Calculated properties

Calculations on a freestanding sheet of Zr₄N₄Cl₃Br with PBEsol yield a mean 2D Young's modulus of 137.1 N/m.
With PBE, we obtain for GeC [R3̄m] a volumetric mass density of 5.572 g/cm^3, a mean NN distance of 1.792 Å, a unit-cell parameter a of 3.252 Å, a c-axis length of 16.52 Å and an average distance from the Ge site to its 3 nearest neighbors of 2.014 Å.
Calculations on YRe₂Fe₁₀ [Immm] with PBE yield a formation energy per atom of -0.04 eV atom⁻¹.
With revTPSS, we obtain for Rb3NbO8 [I-42m] a calculated smallest valence-to-conduction band gap at the same k-point of 2.960 eV.
Calculations on InCrO₃ [R3c] (-1% biaxial strain in the (10-10) plane) with vdW-DF2 yield a magnetization M of 0.60 Bohr magnetons per atom.
Calculations on Pd₂Ni₂GeSi₃ [Pm] with PET-OMat-S (machine-learned potential) yield a frequency of the lowest Γ-point optical mode (negative values denote imaginary frequencies) of 109.1 1/cm.
With PET-OMat-S (machine-learned potential), we obtain for TaW [I4₁/amd] a formation energy per atom of -0.06 eV atom⁻¹.
Calculations on Hf₃Zr₂N₅ [R3̄m] (+2% uniaxial strain along [1-100]) with r²SCAN yield a c-axis length of 39.23 Å, a volumetric mass density of 11.05 g/cm^3, a mean NN distance of 2.249 Å, a minimum first-shell coordination distance d_min of Zr of 2.313 Å, a d_max from Zr to its first coordination shell of 2.342 Å and a mean transverse strain ε_trans of -0.548 %.
Calculations on NbMoN₂ [P3̄m1] (-1% biaxial strain in the (0001) plane) with PBEsol yield an average volume per atom of 10.0 Å3/atom.
Calculations on B₄N₃As [Pmm2] (on the lattice of B4N3P) with PBE+D3(BJ) (remark: doubtful: the gap is so narrow that the bands may be crossed or inverted) yield a calculated smallest valence-to-conduction band gap at the same k-point of 0.274 eV.
Calculations on In₃Al₂NP₄ [R3m] with PET-OMAD-S (machine-learned potential) yield a frequency of the lowest Γ-point optical mode (negative values denote imaginary frequencies) of 40.09 1/cm.
Calculations on YGaN₂ [P4/mmm] with PBE yield a B0 of 153 GPa.